First-principles data

r2SCAN meta-GGA predicts that Pr2Zn3Ge6 (Cmcm) has a first-neighbor distance r(Ge–Ge) of 2.47 angstrom, a nearest-neighbour Zn–Ge distance of 2.53 angstrom and a nearest-neighbour Pr–Ge distance of 3.13 angstrom.

r2SCAN+U predicts that CoCu2LaO7Ra2 (No. 47) has an atomic volume of 14.5 A^3/atom.

r2SCAN meta-GGA predicts that Ag5Ca6Pd (No. 65) has an elastic shear modulus of 17.1 GPa, an elastic modulus (E) of 45.3 GPa, a Poisson's coefficient ν of 0.32, a ρ of 5.02 g/cm3, a bulk modulus of 42.5 GPa and an elastic anisotropy index Aᵁ of 0.24.

r2SCAN+rVV10 predicts that BaTe2Tl2 (No. 166) has a bulk elastic modulus of 25 GPa.

r2SCAN meta-GGA gives F6LiPtTl (No. 163) an E above hull of 30 meV atom⁻¹, a cohesion energy of 3.70 eV per atom, a ρ of 5.90 g/cm3 and a formation energy per atom including spin-orbit coupling of -2.068 eV per atom.

r2SCAN meta-GGA predicts that Al2Hf6Mn (No. 189) has an absolute value of the spin moment μ_S at the Mn site (SOC included) of 2.53 μB.

r2SCAN+U predicts that BaFe4InO7 (No. 4) has a ∂E_g/∂p of 22.8 meV/GPa, a theoretical slope of E_g versus the natural logarithm of volume of -2.77 eV, a theoretical logarithmic volume derivative of the minimum direct bandgap of -2.79 eV, a slope of ln(magnetic moment) vs. ln(volume) of 0.13 and a bulk modulus of 121 GPa.

r2SCAN meta-GGA gives CoIrMnW (No. 47) an average Bader volume per W atom of 13.9 Å3, an average Bader volume per Mn atom of 10.0 Å3, an average Bader volume per Co atom of 10.9 Å3 and an average Bader volume per Ir atom of 17.7 Å3.

r2SCAN meta-GGA gives Cu3Ge4SnSr2 (No. 115) a density of states at the Fermi level of 0.35 per eV per atom.

r2SCAN meta-GGA predicts that Ga2IrSr (No. 194) (remark: metallic, and in good metals electrons carry most of the heat) has a B/G ratio of 2.22, a longitudinal speed of sound of 3.94 km s⁻¹, a shear wave velocity of 2.09 km s⁻¹, a mean sound velocity v_m of 2.34 km s⁻¹, a characteristic Debye temperature Θ of 249 K and a κ_L,min of 0.58 W/m-K.

r2SCAN meta-GGA gives ScMoO4Cl (P4/nmm) an electron density-of-states effective mass of 1.6 m_e, a N_c at 300 K of 5.2e+19 cm^-3, a gap to the next-higher conduction band of 0.76 eV, an effective mass (holes) of 2.7 m_e, an effective hole mass for density of states calculations of 5.7 m_e and a N_v at 300 K of 3.4e+20 cm^-3.

r2SCAN+U shifted to the HSE06 gap gives CoGeAsO6 (C2/c) a theoretical absorption onset relative to the band gap of 0.12 eV, a threshold energy for direct absorption of 10 per micrometer of 2.47 eV, a direct-transition absorption coefficient α(589 nm) of 0.00 per μm and a limiting efficiency of a 0.5-micrometre-thick solar cell based on the direct absorption spectrum of 15.5 %.